Relaxed structures from a DFT study of Ti on Ga's site at the Ga core of the 90° Shockley partial in GaAs (F-43m)

They can include metastable forms and reference structures, such as a clean host or a free molecule. Learned potentials proposed many of the starting structures, and made any amorphous part.

The defect in the dipole's cell (As288Ga287Ti, charge -1, net moment 2 μB), relaxed in r2SCAN:
576
Lattice="19.6274 -19.6999 0.0151 21.968 19.6999 -0.0305 0 0 16.0337" pbc="T T T"
As 20.432 -16.823 0.035
Ga 22.711 -15.983 0.027
As 15.677 -13.54 0.027
As 22.617 -13.531 0.015
Ga 17.992 -12.714 0.024
Ga 24.894 -12.671 0.004
As 10.982 -10.264 0.03
As 17.965 -10.252 0.014
Ga 13.314 -9.43 0.007
Ga 20.282 -9.433 0.008
As 20.319 -6.974 0.003
Ga 29.487 -6.219 -0.002
Ga 8.608 -6.142 0.025
Ga 15.703 -6.146 0.003
As 36.209 -3.755 0.012
As 8.54 -3.681 0.029
Ga 3.819 -2.871 0.032
Ga 18.19 -2.866 -0.005
As 18.522 -0.421 -0.004
As 38.213 -0.43 0.006
Ga 35.872 0.346 0.015
As 35.442 2.81 0.025
As 21.139 2.875 -0.012
Ga 30.605 3.6 0.05
Ga 37.745 3.696 0.016
Ga 16.638 3.756 -0.006
As 30.605 6.093 0.018
As 16.707 6.191 -0.005
As 23.584 6.162 -0.01
Ga 32.944 6.941 0.011
Ga 19.003 7.001 -0.009
Ga 25.918 6.969 -0.006
As 19.021 9.447 -0.002
As 25.951 9.433 -0.002
Ga 14.431 10.226 0.01
Ga 28.278 10.25 0.009
Ga 21.323 10.267 -0.006
As 14.4 12.66 0.044
As 21.285 12.72 -0.001
As 28.255 12.718 0
Ga 16.678 13.506 -0.003
Ga 23.588 13.54 -0.002
As 23.486 15.995 0
Ga 18.84 16.811 0.002
Ga 31.812 -3.005 0.127
As 3.469 -0.417 0.101
Ga 1.131 0.422 0.061
Ti 8.011 0.425 0.079
Ga 13.874 0.622 0.245
As 32.291 -0.653 0.507
Ga 11.621 0.611 1.323
As 12.263 -3.595 1.879
As 28.733 -0.477 1.91
As 34.672 -0.518 1.944
Ga 24.323 0.423 1.917
As 10.949 2.934 1.892
Ga 8.707 7.022 1.944
As 16.979 -16.825 2.042
Ga 19.275 -15.989 2.039
As 19.166 -13.534 2.026
As 26.046 -13.489 1.992
Ga 14.467 -12.758 2.032
Ga 21.466 -12.711 2.019
As 14.465 -10.271 2.02
As 21.434 -10.257 2.01
As 28.308 -10.251 1.98
Ga 30.62 -9.495 1.99
Ga 9.82 -9.405 2.038
Ga 16.796 -9.438 2.021
Ga 23.734 -9.429 2.005
As 30.61 -7.074 1.988
As 16.838 -6.967 2.021
As 23.761 -6.98 1.999
As 9.834 -6.911 2.029
Ga 19.173 -6.151 2.009
Ga 26.067 -6.174 1.988
Ga 12.184 -6.079 1.956
As 5.044 -3.664 2.038
As 19.301 -3.691 2.011
As 26.153 -3.721 1.979
Ga 21.638 -2.856 1.99
Ga 28.459 -2.934 1.976
Ga 35.106 -2.913 2.029
Ga 14.695 -2.813 1.979
As 15.181 -0.394 2.05
As 21.961 -0.408 1.975
Ga 17.48 0.42 2.019
Ga 39.282 0.417 2.019
As 4.233 2.884 2.015
As 17.712 2.875 1.997
As 24.637 2.87 1.974
Ga 34.169 3.541 2.03
Ga 20.019 3.707 1.995
Ga 27.019 3.655 1.979
Ga 6.475 3.779 1.992
Ga 13.202 3.823 1.967
As 27.092 6.13 1.99
As 34.102 6.055 2.01
As 13.267 6.24 1.993
As 20.127 6.162 1.996
Ga 29.443 6.931 2.028
Ga 15.573 6.995 2
Ga 22.439 6.99 1.996
As 15.579 9.429 2.01
As 22.475 9.448 2.001
As 29.465 9.423 2.012
Ga 17.869 10.259 2.003
Ga 24.793 10.27 2.002
As 17.827 12.704 2.007
As 24.77 12.734 2.004
Ga 20.115 13.532 2.003
Ga 27.09 13.566 2.008
As 20.006 15.98 2.002
Ga 22.285 16.815 2
As 21.979 19.273 2.012
Ga 32.891 -6.257 2.084
Ga 7.372 -2.81 2.071
Ga 4.645 0.442 2.075
As 31.713 2.743 2.095
As 32.861 -3.834 2.152
As 7.063 -0.327 2.236
Ga 31.016 0.348 2.293
As 11.743 -0.369 3.643
Ga 11.188 -2.759 3.923
Ga 27.638 0.387 3.891
Ga 35.816 0.383 3.944
Ga 9.85 3.808 3.934
As 9.848 6.236 3.938
As 20.436 -16.825 4.041
Ga 22.719 -15.989 4.043
As 15.68 -13.545 4.032
As 22.615 -13.54 4.023
Ga 17.995 -12.719 4.028
Ga 24.902 -12.714 4.015
As 10.983 -10.273 4.036
As 17.969 -10.259 4.02
As 24.863 -10.27 4.005
Ga 27.159 -9.472 3.99
Ga 13.305 -9.402 4.016
Ga 20.284 -9.438 4.014
As 20.321 -6.981 4.008
As 27.156 -7.042 3.991
As 13.327 -6.911 3.995
Ga 29.467 -6.325 3.988
Ga 22.633 -6.151 4
Ga 15.68 -6.113 4.023
Ga 8.674 -6.014 4.036
As 29.461 -3.916 3.963
As 22.749 -3.697 3.992
As 36.227 -3.742 4.036
As 15.778 -3.644 4.031
As 8.706 -3.497 4.048
Ga 3.793 -2.879 4.033
Ga 25.064 -2.877 3.98
Ga 18.159 -2.846 4.012
As 3.462 -0.421 4.033
As 25.331 -0.425 3.962
As 38.183 -0.429 4.015
Ga 1.133 0.42 4.024
Ga 14.044 0.405 4.046
Ga 20.856 0.425 4.007
As 28.152 2.815 4.005
As 35.436 2.836 4.029
As 14.279 2.876 3.953
As 21.151 2.875 3.993
As 7.567 3.002 4.005
Ga 16.578 3.695 3.994
Ga 23.489 3.701 3.983
Ga 37.75 3.693 4.009
As 16.68 6.148 4.002
As 23.597 6.163 3.993
Ga 32.944 6.929 4.016
Ga 12.139 7.026 3.996
Ga 18.981 6.975 4
Ga 25.932 6.98 3.992
As 12.131 9.449 3.997
As 19.008 9.428 4.004
As 25.973 9.452 4
Ga 14.44 10.217 4.02
Ga 21.31 10.257 4.004
Ga 28.305 10.291 4.009
As 14.419 12.641 4.048
As 21.273 12.711 4.007
As 28.31 12.779 4.007
Ga 16.685 13.516 4.018
Ga 23.575 13.533 4.006
As 23.465 15.988 4.004
Ga 18.857 16.819 4.011
As 18.502 -0.402 4.062
Ga 30.585 3.589 4.092
As 30.599 6.084 4.056
Ga 31.684 -3.041 4.157
Ga 8.073 0.624 4.356
As 31.172 -0.636 4.608
Ga 10.324 0.605 5.351
As 28.884 -0.626 5.724
Ga 28.429 -3.024 5.949
As 10.945 2.931 5.909
Ga 19.266 -15.998 6.046
As 19.16 -13.54 6.035
As 26.043 -13.498 6.029
Ga 14.505 -12.713 6.035
Ga 21.462 -12.719 6.029
As 21.428 -10.264 6.02
As 28.309 -10.256 5.993
As 14.484 -10.242 6.017
Ga 30.612 -9.473 6.015
Ga 9.819 -9.404 6.037
Ga 16.811 -9.427 6.022
Ga 23.728 -9.438 6.007
As 16.851 -6.965 6.013
As 23.751 -6.99 6.004
As 30.603 -7.05 6.016
As 9.829 -6.907 6.038
Ga 19.182 -6.15 6.011
Ga 26.058 -6.198 5.996
Ga 12.174 -6.06 6.014
As 26.124 -3.753 5.987
As 5.005 -3.704 6.029
As 19.309 -3.695 6.003
As 12.229 -3.569 6.011
Ga 21.644 -2.861 5.998
Ga 35.072 -2.903 6.029
Ga 7.307 -2.816 6.032
As 21.964 -0.414 6.003
As 34.808 -0.445 5.987
Ga 24.284 0.435 5.98
Ga 39.303 0.417 6.014
As 4.229 2.88 6.031
As 17.691 2.871 6.003
As 24.619 2.88 5.994
Ga 13.235 3.727 5.969
Ga 20.012 3.694 5.995
Ga 26.985 3.689 5.982
Ga 34.247 3.673 6.047
Ga 6.487 3.764 6.035
As 34.155 6.143 6.024
As 13.26 6.172 5.984
As 20.122 6.154 6.002
As 27.08 6.153 6.004
Ga 8.708 7.009 5.96
Ga 15.558 6.977 6.007
Ga 22.437 6.977 5.997
Ga 29.429 6.958 6.036
As 15.574 9.416 6.023
As 22.47 9.435 6.005
As 29.459 9.441 6.02
Ga 17.867 10.246 6.009
Ga 24.787 10.253 6.005
As 17.832 12.691 6.015
As 24.754 12.712 6.006
Ga 20.117 13.535 6.014
Ga 27.068 13.54 6.005
As 20.015 15.987 6.016
Ga 22.296 16.823 6.015
As 22.025 19.285 6.019
As 16.965 -16.828 6.051
Ga 32.9 -6.268 6.062
As 32.859 -3.846 6.113
Ga 14.639 -2.78 6.056
As 6.745 -0.407 6.13
Ga 4.471 0.42 6.076
Ga 17.317 0.427 6.064
As 31.91 2.819 6.102
As 14.921 -0.328 6.193
Ga 32.507 0.416 6.343
As 10.201 -0.391 7.649
Ga 27.886 0.403 7.847
Ga 10.818 -2.78 7.92
As 25.483 -0.421 7.915
Ga 9.873 3.782 7.928
Ga 22.713 -15.992 8.043
As 15.678 -13.542 8.043
As 22.619 -13.536 8.032
Ga 17.993 -12.715 8.04
Ga 24.897 -12.676 8.019
As 10.981 -10.26 8.047
As 17.966 -10.252 8.03
As 24.87 -10.237 8.013
Ga 13.312 -9.424 8.023
Ga 20.283 -9.433 8.024
Ga 27.174 -9.442 7.996
As 20.319 -6.974 8.019
As 27.185 -7.003 8.002
As 13.353 -6.947 7.996
Ga 29.488 -6.219 8.014
Ga 8.596 -6.123 8.043
Ga 15.7 -6.141 8.019
Ga 22.636 -6.148 8.01
As 29.523 -3.782 7.992
As 36.211 -3.754 8.029
As 8.509 -3.663 8.046
As 15.828 -3.683 8.009
As 22.757 -3.69 8.004
Ga 3.815 -2.871 8.048
Ga 18.186 -2.864 8.012
Ga 25.079 -2.862 7.988
As 18.522 -0.419 8.01
As 38.219 -0.429 8.023
Ga 35.877 0.345 8.032
Ga 20.845 0.427 7.992
As 28.19 2.846 7.96
As 35.443 2.81 8.042
As 7.632 2.885 8.008
As 21.138 2.876 8.003
As 14.36 3.006 8.004
Ga 23.475 3.706 7.998
Ga 37.747 3.694 8.033
Ga 16.643 3.762 8.009
As 30.605 6.094 8.034
As 9.844 6.213 7.957
As 16.711 6.196 8.012
As 23.583 6.162 8.007
Ga 32.944 6.944 8.028
Ga 12.142 6.994 7.985
Ga 19.006 7.004 8.008
Ga 25.918 6.969 8.011
As 12.136 9.421 7.991
As 19.022 9.449 8.015
As 25.95 9.432 8.015
Ga 14.432 10.228 8.027
Ga 21.322 10.268 8.011
Ga 28.276 10.253 8.026
As 21.283 12.72 8.016
As 28.249 12.72 8.017
Ga 16.679 13.507 8.014
Ga 23.586 13.54 8.014
As 23.482 15.994 8.017
Ga 18.843 16.812 8.018
As 20.432 -16.827 8.053
Ga 31.813 -3.005 8.143
As 3.471 -0.418 8.122
Ga 1.138 0.417 8.081
Ga 7.919 0.409 8.093
Ga 30.605 3.601 8.066
As 14.401 12.661 8.061
Ga 13.889 0.626 8.285
As 32.292 -0.653 8.524
Ga 11.646 0.619 9.319
As 12.244 -3.572 9.872
As 28.732 -0.477 9.926
Ga 24.322 0.423 9.934
As 10.971 2.938 9.912
As 19.166 -13.536 10.042
As 26.046 -13.498 10.006
Ga 14.467 -12.759 10.047
Ga 21.466 -12.712 10.032
As 14.466 -10.272 10.032
As 21.434 -10.258 10.025
As 28.308 -10.251 9.996
Ga 30.62 -9.494 10.005
Ga 16.797 -9.437 10.036
Ga 23.733 -9.427 10.018
As 30.61 -7.073 10.004
As 16.838 -6.967 10.035
As 23.76 -6.978 10.014
As 9.831 -6.902 10.04
Ga 19.173 -6.151 10.025
Ga 26.067 -6.173 10.003
Ga 12.179 -6.057 9.966
As 19.302 -3.69 10.025
As 26.153 -3.72 9.995
Ga 21.639 -2.855 10.006
Ga 28.459 -2.933 9.992
Ga 35.107 -2.914 10.046
Ga 14.686 -2.81 9.994
As 34.674 -0.518 9.96
As 21.961 -0.407 9.991
Ga 17.496 0.419 10.042
Ga 39.287 0.416 10.039
As 4.238 2.876 10.03
As 17.715 2.876 10.013
As 24.637 2.871 9.99
Ga 34.169 3.54 10.046
Ga 20.021 3.707 10.012
Ga 27.019 3.656 9.995
Ga 6.485 3.764 9.98
Ga 13.214 3.831 9.981
As 27.092 6.13 10.007
As 34.102 6.054 10.025
As 13.274 6.247 10.009
As 20.127 6.163 10.013
Ga 29.443 6.933 10.045
Ga 8.704 7.021 9.956
Ga 15.578 7 10.016
Ga 22.439 6.989 10.013
As 15.582 9.433 10.027
As 22.474 9.446 10.018
As 29.465 9.425 10.029
Ga 17.871 10.261 10.02
Ga 24.79 10.268 10.019
As 17.828 12.706 10.024
As 24.765 12.729 10.022
Ga 20.116 13.533 10.021
Ga 27.082 13.563 10.025
As 20.007 15.982 10.021
Ga 22.287 16.816 10.018
As 21.985 19.274 10.034
As 16.98 -16.826 10.06
Ga 19.275 -15.991 10.054
Ga 9.819 -9.399 10.053
Ga 32.891 -6.257 10.101
As 5.033 -3.674 10.058
Ga 7.349 -2.797 10.091
As 15.206 -0.398 10.073
Ga 4.657 0.432 10.102
As 31.713 2.743 10.111
As 32.861 -3.834 10.169
As 7.035 -0.342 10.233
Ga 31.016 0.349 10.309
As 11.757 -0.366 11.649
Ga 11.196 -2.757 11.932
Ga 27.637 0.387 11.907
Ga 9.858 3.813 11.937
Ga 22.72 -15.988 12.045
As 15.68 -13.545 12.048
As 22.614 -13.539 12.037
Ga 17.994 -12.718 12.043
Ga 24.899 -12.707 12.016
As 10.983 -10.273 12.048
As 17.969 -10.259 12.036
As 24.861 -10.265 12.019
Ga 27.159 -9.47 12.003
Ga 13.306 -9.404 12.026
Ga 20.284 -9.438 12.029
As 20.321 -6.981 12.024
As 27.156 -7.04 12.007
As 13.33 -6.915 11.997
Ga 29.467 -6.324 12.005
Ga 22.633 -6.151 12.016
Ga 15.682 -6.115 12.037
As 29.461 -3.915 11.98
As 22.749 -3.697 12.008
As 15.782 -3.647 12.04
Ga 25.064 -2.877 11.996
Ga 18.162 -2.847 12.027
As 25.33 -0.425 11.979
As 38.181 -0.428 12.032
Ga 20.863 0.425 12.028
Ga 35.815 0.383 11.961
As 28.151 2.815 12.021
As 35.435 2.837 12.046
As 14.286 2.876 11.967
As 21.152 2.876 12.011
As 7.571 3.01 12.012
Ga 16.583 3.695 12.011
Ga 23.49 3.702 12.001
Ga 37.749 3.693 12.026
As 16.682 6.149 12.019
As 9.849 6.241 11.952
As 23.598 6.164 12.01
Ga 32.944 6.928 12.031
Ga 12.141 7.029 12.009
Ga 18.983 6.976 12.017
Ga 25.933 6.98 12.01
As 19.009 9.429 12.021
As 12.132 9.451 12.013
As 25.973 9.453 12.017
Ga 14.441 10.218 12.037
Ga 21.31 10.258 12.022
Ga 28.306 10.291 12.027
As 21.273 12.712 12.025
As 28.311 12.78 12.022
Ga 16.685 13.516 12.036
Ga 23.575 13.534 12.023
As 23.466 15.989 12.024
Ga 18.857 16.819 12.029
As 20.437 -16.825 12.059
Ga 8.677 -6.015 12.053
As 36.227 -3.742 12.054
As 8.712 -3.496 12.054
Ga 3.794 -2.878 12.051
As 3.469 -0.418 12.061
As 18.513 -0.403 12.085
Ga 1.136 0.42 12.052
Ga 14.055 0.405 12.058
Ga 30.584 3.589 12.108
As 30.599 6.083 12.072
As 14.42 12.642 12.065
Ga 31.684 -3.04 12.174
Ga 8.077 0.624 12.294
As 31.171 -0.636 12.624
Ga 10.313 0.623 13.327
As 28.883 -0.627 13.741
As 10.947 2.934 13.919
As 26.04 -13.473 14.039
Ga 21.461 -12.717 14.043
As 21.427 -10.262 14.036
As 28.309 -10.25 14.008
As 14.484 -10.242 14.031
Ga 30.613 -9.47 14.031
Ga 16.812 -9.428 14.038
Ga 23.727 -9.437 14.023
As 16.852 -6.967 14.028
As 23.75 -6.989 14.021
As 30.603 -7.048 14.033
As 9.835 -6.918 14.05
Ga 19.183 -6.151 14.028
Ga 26.057 -6.198 14.012
Ga 12.184 -6.086 14.021
As 26.124 -3.753 14.004
As 5.016 -3.695 14.048
As 19.31 -3.696 14.02
As 12.257 -3.601 14.001
Ga 28.428 -3.024 13.966
Ga 21.645 -2.862 14.016
Ga 35.071 -2.903 14.046
Ga 7.336 -2.843 14.048
As 21.968 -0.415 14.024
As 34.806 -0.445 14.003
Ga 24.286 0.435 13.999
Ga 39.297 0.419 14.032
As 4.229 2.893 14.046
As 17.691 2.871 14.022
As 24.62 2.88 14.012
Ga 13.24 3.728 13.979
Ga 20.013 3.695 14.013
Ga 26.985 3.688 14
Ga 6.476 3.8 14.016
As 34.154 6.143 14.039
As 13.259 6.173 13.998
As 20.123 6.155 14.019
As 27.081 6.153 14.021
Ga 8.71 7.018 13.969
Ga 15.558 6.976 14.023
Ga 22.439 6.979 14.015
As 15.574 9.416 14.04
As 22.472 9.438 14.022
As 29.46 9.438 14.037
Ga 17.867 10.246 14.026
Ga 24.79 10.256 14.021
As 17.832 12.691 14.033
As 24.76 12.718 14.024
Ga 20.117 13.535 14.031
Ga 27.077 13.542 14.021
As 20.014 15.987 14.035
Ga 22.295 16.823 14.032
As 22.017 19.285 14.038
As 16.965 -16.826 14.068
Ga 19.266 -15.995 14.062
As 19.159 -13.538 14.052
Ga 14.505 -12.713 14.05
Ga 9.822 -9.412 14.052
Ga 32.9 -6.267 14.079
As 32.859 -3.845 14.129
Ga 14.655 -2.789 14.068
Ga 4.468 0.439 14.102
Ga 17.322 0.426 14.083
As 31.91 2.819 14.119
Ga 34.246 3.673 14.063
Ga 29.43 6.956 14.053
As 6.775 -0.402 14.16
As 14.924 -0.336 14.205
Ga 32.505 0.416 14.359
As 10.239 -0.499 15.617
Ga 10.892 -2.872 15.936
As 25.485 -0.422 15.933
Ga 27.887 0.403 15.864
Ga 9.876 3.79 15.933
As 24.87 -10.234 16.031
Ga 27.174 -9.441 16.014
As 13.357 -6.955 16.013
As 27.185 -7.002 16.019
Ga 22.636 -6.15 16.028
As 29.522 -3.782 16.009
As 15.833 -3.688 16.028
As 22.757 -3.691 16.022
Ga 25.079 -2.863 16.005
Ga 20.845 0.426 16.011
As 28.19 2.845 15.977
As 7.603 2.903 16.011
As 14.348 3.003 16.021
Ga 23.476 3.706 16.015
As 9.839 6.219 15.97
Ga 12.143 6.992 16
As 12.134 9.419 16.008
